Calculated properties

| Formula | Symmetry | Case | Functional | Result | measured |
|---|---|---|---|---|---|
| LuFeNO | P4/mmm | - | DFT (r2SCAN) | density of states within about 0.2 eV of the Fermi level 0.437 states/eV per atom; mean Fermi velocity 2.010 10⁵ m/s; spin polarisation near the Fermi level -99.45 %; largest spin moment on one atom 3.588 μB | - |
| L12 Fe3Ge | - | - | DFT (r2SCAN) | lattice constant a 3.666 Å | a = 3.66 Å (cubic L1_2 (ε1)) |
| cubic LiScTl2F6 | Fm-3m | neutral thallium-site vacancy, vs. pure elements, 40 atoms/cell | MACE-MPA-0 (machine-learned potential) | formation energy 1.71 eV | - |
| Ca8BiAs3O2 | Amm2 | - | SevenNet-l3i5+D3(BJ) (machine-learned potential) | bulk modulus 56 GPa | - |
| rhombohedral Ti2Ir3Sn2(11-20) surface | R3m | slab thickness = 11.0 Å | DFT (PBEsol) | work function 4.39 eV | - |
| Fe3Pt2Ni5 | P4/mmm | - | hybrid DFT (HSE06) | density of states within about 0.2 eV of the Fermi level 0.392 states/eV per atom; spin polarisation near the Fermi level -40.07 %; largest spin moment on one atom 3.383 μB | - |
| tetragonal LiCu2SbSe4 | I-42m | tin replacing antimony, 1 out of 4 | PET-OMat-S (machine-learned potential) | substitution energy -0.76 eV | - |
| Nb2FePtSn2 | I-42d | - | DFT (PBEsol) | computed widest gap near the Fermi level 0.545 eV; computed gap between filled and empty levels 0.545 eV | - |